First-principles data

YbMg2SbBi (P3m1), -2.25% uniaxial strain along [0001], other dimensions held
functional: HSE
remark: 4f levels left out
calculated band gap Eg: 1.00 eV

InNbO2Te2 (P21, No. 4)
functional: HSE06@PBE
calculated band gap Eg: 1.00 eV

Zn2PbGeO6 (R3, No. 146)
functional: HSE
remark: doubtful: the step to a band edge, which was taken from another method's bands, may not hold here
calculated band gap Eg: 1.83 eV

Sr2TiTaO6 (P4/mmm), +0.75% shear strain between [110] and [001]
functional: GGA-PBE
calculated band gap Eg: 0.00 eV

FeTeS (Pmn21, No. 31), +6.75% shear deformation between [001] and [100]
functional: HSE
calculated band gap Eg: 1.37 eV

Fe2PtNi (Cmmm, No. 65)
functional: r²SCAN
calculated band gap Eg: 0.00 eV

Sc2InGaSe6 (R3), +2% biaxial strain in the (0001) plane
functional: HSE
calculated band gap Eg: 1.51 eV

ZrSi3O8 (C2/m, No. 12)
functional: GGA-PBE
calculated band gap Eg: 3.01 eV

Ru3RhCo2Al6 (Cm, No. 8)
functional: GGA-PBEsol
calculated band gap Eg: 0.00 eV

GaAl4P2Sb3 (R3m, No. 160), (10-10)-plane biaxial strain: -2.25%
functional: LDA
calculated band gap Eg: 0.00 eV

SiC (P3m1, No. 156)
functional: GW (G₀W₀@PBE)
calculated band gap Eg: 2.59 eV
experiment: SiC (4H, P63mc): band gap = 3.26 eV (indirect)

Ga2NAs (P-4m2, No. 115)
functional: PBE0
remark: doubtful: the run may have ended in a false, metastable or unconverged electronic or spin state
calculated band gap Eg: 0.68 eV